First-principles data

[DD-PBE0 on HSE06 geometries] monoclinic HfO₂ (space group P2₁/c), Sn_Hf-F_O pair, charge 0, spin 1/2, on the O site with 3 Hf at a mean 2.08 Å, about C1 symmetry, nucleus: F with 2 Hf at 2.08 to 2.21 Å and 1 Sn at 2.34 Å, part of the defect, 2.34 Å from the atom with the most spin (remark: this charge is never the stable one): isotropic ¹⁹F hyperfine coupling a = 517 MHz, axial ¹⁹F hyperfine coupling b (A∥ = a + 2b) = 57.0 MHz, net spin on the atom (in its Voronoi cell) = 0.056 electrons